DFT results

amorphous InGaZnO4 of low density (4.75 g/cm³), O atom (bonded to 2 In and 1 Ga; 3.40 Å from the defect) at interstitial H (charge -1; as H on metal; nearest metals Ga at 1.5 Å, Ga at 3.6 Å, Ga at 3.6 Å and Zn at 3.9 Å) by r²SCAN (remark: such values missed their lab check; a learned potential made the glass; usually not the lowest form at this charge; the sign means little, as η is near 1) → ¹⁷O quadrupolar coupling constant C_Q -4.17 MHz, asymmetry ηQ of the quadrupole coupling tensor 0.96